TiWS2Se2 in P-3m1 by r2SCAN+D3(BJ) → density 6.334 g/cm³, mean distance to the nearest neighbour 2.456 Å, lattice constant a 3.308 Å, lattice constant c 25.11 Å, mean distance from the Ti site to its 6 nearest neighbours 2.473 Å
CoAlSn in I4mm, tetragonal by GGA-PBEsol → density 7.414 g/cm³, mean distance to the nearest neighbour 2.588 Å, lattice constant a 3.294 Å, mean distance from the Co site to its 14 nearest neighbours 2.886 Å
C8H6N2O2Te4 in P-1, triclinic by r2SCAN+D3(BJ) → density 3.496 g/cm³, mean distance to the nearest neighbour 1.365 Å, lattice constant a 4.239 Å, lattice constant b 6.834 Å, lattice constant c 11.50 Å, mean distance from the Te site to its first shell of neighbours 2.059 Å
Ta3C in Cmcm, orthorhombic by r²SCAN → density 15.96 g/cm³, mean distance to the nearest neighbour 2.390 Å, lattice constant a 3.238 Å, lattice constant b 9.414 Å, lattice constant c 7.577 Å, mean distance from the Ta site to its first shell of neighbours 2.773 Å
IrCu4Al2 in R-3m by GGA-PBEsol → density 9.230 g/cm³, mean distance to the nearest neighbour 2.531 Å, lattice constant a 2.723 Å, lattice constant c 42.06 Å, mean distance from the Ir site to its 12 nearest neighbours 2.661 Å
FeIrSe3 in Cmc21 by GGA-PBEsol → density 9.630 g/cm³, mean distance to the nearest neighbour 2.363 Å, lattice constant a 3.546 Å, lattice constant b 19.03 Å, lattice constant c 4.957 Å, mean distance from the Ir site to its 7 nearest neighbours 2.547 Å
Pt4CuAl3 in P2/m, monoclinic by r²SCAN → density 13.60 g/cm³, mean distance to the nearest neighbour 2.604 Å, lattice constant a 4.509 Å, lattice constant b 2.824 Å, lattice constant c 8.881 Å, β of the conventional cell 93.32 °
Sb6AlN3As4 in R3m by GGA-PBEsol → density 6.319 g/cm³, mean distance to the nearest neighbour 2.450 Å, lattice constant a 3.674 Å, lattice constant c 74.15 Å, mean distance from the Sb site to its first shell of neighbours 2.818 Å
La4AgAuPb4 in Cm, monoclinic by GGA-PBEsol → density 9.818 g/cm³, mean distance to the nearest neighbour 3.025 Å, lattice constant a 11.76 Å, lattice constant b 4.721 Å, lattice constant c 11.49 Å, β of the conventional cell 116.4 °
Sn2BiScSe5 in Cmc21, orthorhombic by GGA-PBEsol → density 5.985 g/cm³, mean distance to the nearest neighbour 2.755 Å, lattice constant a 3.950 Å, lattice constant b 17.17 Å, lattice constant c 14.50 Å, mean distance from the Sc site to its 6 nearest neighbours 2.721 Å
WTiO4 in I41md, tetragonal by r²SCAN → density 7.479 g/cm³, mean distance to the nearest neighbour 1.966 Å, lattice constant a 6.725 Å, lattice constant c 5.806 Å, mean distance from the Ti site to its 6 nearest neighbours 2.015 Å
CdO in Fm-3m, +1% biaxial strain in the (001) plane by r²SCAN → density 8.006 g/cm³, mean distance to the nearest neighbour 2.339 Å, shortest distance from Cd to its first shell of neighbours 2.339 Å, longest distance from Cd to its first shell of neighbours 2.386 Å, strain normal to the (001) plane -0.963 % [lab value: unstrained CdO (monteponite, Fm-3m): density = 8.238 g/cm³ (calculated from X-ray cell)]